{"compound": "galena (PbS)", "system": "Cl interstitial defect", "method": "r2SCAN+rVV10 with HSE06 band edges", "remark": "a lower state may be missing; the guest may have taken a host atom's site; spin-orbit coupling matters here, and is left out; this method missed its lab check", "(+/-) transition level above the valence band [eV]": 0.49, "(+/-) transition level below the conduction band [eV]": 0.32}
{"compound": "Ge4SeS3", "space_group": "P-1", "system": "interstitial P, an ordered alloy", "method": "HSE06", "remark": "a lower state may be missing; a charge may not be stable; this method missed its lab check", "(3+/+) transition level above the valence band [eV]": 0.17, "(3+/+) transition level below the conduction band [eV]": 1.47}
{"compound": "HfZrO4", "space_group": "Pc, No. 7", "system": "N-for-O substitution, at an O site coordinated by 2 Hf and 2 Zr (mean distance 2.19 Å), magnetic moment 0 μB in charge state +7 and 1 μB in charge state +6, metastable configuration in charge state +6", "method": "HSE06", "remark": "it has rearranged away from the named sites; one charge is never the lowest (negative U); an unsure charge correction; a lower structure may be missing", "(7+/6+) transition level above the valence band [eV]": 3.77, "(7+/6+) transition level below the conduction band [eV]": 1.85}
{"compound": "BN", "space_group": "F-43m, No. 216", "system": "Pd interstitial defect", "method": "r2SCAN with HSE06 band edges", "remark": "a lower state may be missing; less sure for a partly filled d or f shell; an unsure finite-size correction; the host's gap may be too narrow", "(3+/2+) triple donor level above the valence band [eV]": 0.73, "(3+/2+) triple donor level below the conduction band [eV]": 5.06}
{"compound": "C", "space_group": "Fd-3m", "system": "O on C's site, net spin 1 μB at charge -1 and 0 μB at charge -2", "method": "HISS", "remark": "this method missed its lab check", "(-/2-) double acceptor level above the valence band [eV]": 5.71, "(-/2-) double acceptor level below the conduction band [eV]": 0.31}
{"compound": "luzonite Ga3AlAs4", "space_group": "P-43m", "system": "Nb on Al's site, an ordered alloy", "method": "G₀W₀@r2SCAN + r2SCAN relaxation energies", "remark": "less sure for a partly filled d or f shell; a charge may not be stable; not converged with the cell's size; not checked against measurements", "(2+/+) double donor level above the valence band [eV]": 0.25}
{"compound": "alpha-Al2O3", "space_group": "R-3c, No. 167", "system": "pair made of a Si-for-Al substitution and a Ga-for-Al substitution, ground-state configuration in each charge state", "method": "HSE06", "remark": "its two charges lie on unlike sites or axes; not checked against measurements", "(+/-) transition level above the valence band [eV]": 7.01, "pressure coefficient of the energy separation from the VBM up to the (+1/-1) level [meV/GPa]": 35, "linear pressure coefficient of E_CBM − ε(+1/-1) [meV/GPa]": 17}
{"compound": "single interstitial Ge atom in a-SiBCN:H with 8% H", "system": "mean over the most stable site of each cell", "method": "HSE06 on r2SCAN geometries", "remark": "not checked against measurements; the glass is a bond-switching model; the guest binds to a flaw of the glass in some cells; charge or spin leaves the guest in some cells; this method may prefer other sites; a charge between them is left out, as it didn't stay on the guest; inside a band", "(4+/2+) transition level above the valence band [eV]": -0.29}
{"compound": "Si", "system": "pair made of a Na interstitial defect and a Pt substitutional, ground-state configuration in each charge state", "method": "r2SCAN", "remark": "the spin is unsure", "(0/-) acceptor level above the valence band [eV]": 0.71, "pressure coefficient of the energy separation from the VBM up to the (0/-1) level [meV/GPa]": -3, "linear pressure coefficient of E_CBM − ε(0/-1) [meV/GPa]": -14}
{"compound": "rutile TiO2", "space_group": "P42/mnm, No. 136", "system": "Re-for-Ti substitution", "method": "HSE06", "remark": "spin-orbit coupling matters here, and is left out; less sure for a partly filled d or f shell; the host's gap is unsure", "(3+/2+) triple donor level above the valence band [eV]": 2.00, "(3+/2+) triple donor level below the conduction band [eV]": 1.42}
{"compound": "an extra Co atom in amorphous In2O3", "system": "mean over cells' lowest sites", "method": "PBEsol on r2SCAN geometries", "remark": "not checked against measurements; a learned potential made the glass; charge or spin leaves the guest in some cells; an electronic state is unsure; a charge between them is left out, as it didn't stay on the guest; inside a band", "(3+/-) transition level above the valence band [eV]": 1.08}
{"compound": "ScAl7N8", "space_group": "Cm, No. 8", "system": "As interstitial defect, alloy with an ordered atomic arrangement", "method": "r2SCAN with HSE06 band edges", "remark": "a lower state may be missing; the host's gap may be too narrow; not converged with the cell's size", "(0/-) acceptor level above the valence band [eV]": 3.25, "(0/-) acceptor level below the conduction band [eV]": 2.10}